* YScInN3(010) slab (space group No. 44), 4.7 Å slab: LDA calculated band gap E_g 1.45 eV
* MoSeTe (space group No. 156), 2D slab, 3L: LDA calculated min. direct gap 1.241 eV
* TaNbAsP(100) slab (space group No. 44), 6.7 Å slab: revPBE mean density of states in a window of roughly ±0.2 eV centred on E_F 0.521 states/eV per atom
* In4GaP5 (space group No. 8), neutral antisite In on the P sublattice (InP) (site 1 of 5), 30-atom supercell: HSE06+D3(BJ)-ATM calculated energy of the lowest unoccupied state relative to the highest occupied state 0.000 eV
* Ge5STe4(010) slab (space group No. 8), 8.1 Å slab: r2SCAN electron affinity χ 3.99 eV
* L12 Ni3Mn(111) slab (space group No. 221), 4.0 Å slab: PBE work function Φ 4.75 eV
* PdNi2(11-20) slab (space group No. 164), 3.9 Å slab: PBEsol spin polarization P close to the Fermi level -77.71 %, maximum spin magnetic moment on a single atom 0.910 μ_B
* wolframite-type ScTaO4 (space group P2/c): PBE length of lattice vector a 4.832 Å, unit-cell parameter b 5.748 Å, c-axis length 5.153 Å, density 6.728 g/cc, average nearest-neighbor distance ⟨d_NN⟩ 1.971 Å, angle β between the conventional lattice vectors a and c 91.37 degrees